Calculated properties

Q: What does r2SCAN give for NiRu3Sb8 (P2/m)?
A: The net spin moment (with spin-orbit coupling) is 0.57 μB per formula unit.

Q: What does r2SCAN give for hexagonal Y5Sn3 (P63/mcm)?
A: The net spin moment (with spin-orbit coupling) is 0.58 μB per formula unit.

Q: What does r2SCAN+rVV10 give for tetragonal K4U3S10 (I4mm)?
A: The net spin moment (with spin-orbit coupling) is 0.16 μB per formula unit.

Q: What does r2SCAN give for Ti5Pd6Sn (Immm)?
A: The net spin moment (with spin-orbit coupling) is 4.97 μB per formula unit.